First-principles data

RPBE on r²SCAN geometries run on La substituting for Cu in amorphous Cu50Zr50, mean over sites (remark: not checked against measurements; a learned potential made the glass; only 1 site gave a value; sites were chosen for an easy hop of the host's atom) finished: barrier to jump into a neighbouring Cu vacancy = 0.11 eV
PBEsol on r²SCAN geometries run on Li on Cu's site in amorphous Cu50Ta50, mean over sites (remark: not checked against measurements; a learned potential made the glass; only 1 site gave a value; sites were chosen for an easy hop of the host's atom) finished: barrier to jump into a neighbouring Cu vacancy = 0.60 eV